First-principles data

the reactant complex of the gas-phase protolysis W((CH3)3CN)2(N(CH3)2)2 + N2H4 → W((CH3)3CN)2(N(CH3)2)(NH2NH) + HN(CH3)2 (singlet) was studied in ωB97X-D3(BJ), where its W-N distance (bond that the reaction breaks) equals 1.97 Å, its W-N Mayer bond order (bond that the reaction breaks) equals 1.03, its H-N distance (bond that the reaction breaks) equals 1.02 Å, its H-N Mayer bond order (bond that the reaction breaks) equals 0.96, its W-N distance (bond that the reaction forms) equals 3.85 Å and its W-N Mayer bond order (bond that the reaction forms) equals 0.04.